| formula | system | functional | remark | pre-recoil Bader charge Q<sub>B</sub> of the Si that receives the kick [e] | pre-recoil average Bader net charge of the silicon atoms bonded to it [e] |
|---|---|---|---|---|---|
| HCl-modified H-Si(110) (originally one H on each top Si, 1.6 HCl/nm² added) | recoil ejection of SiHCl2 from the surface, kick along the outward normal to the group SiHCl2 as a whole, which has 1 Si-Si bond to the surface and whose Si lies 1.09 Å below the highest atom, 1.25 nm² cell at 0 K | DFT (r2SCAN) | Bader's method divides the host's own bonds unreliably | 1.86 | -0.01 |
| Si<sub>0.5</sub>Ge<sub>0.5</sub> (100) (2×1) dimer-reconstructed surface, one H per dimer atom, with 13.1 extra O/nm² | recoil ejection of SiO from the surface, kick along the outward normal to the group SiO as a whole with ligands that it shared with its neighbours, which has 3 Si-O and 1 O-Si bonds to the surface and whose Si lies 4.83 Å below the highest atom, 1.22 nm² cell at 0 K | DFT (r2SCAN) | Bader's method divides the host's own bonds unreliably | 3.22 | 3.22 |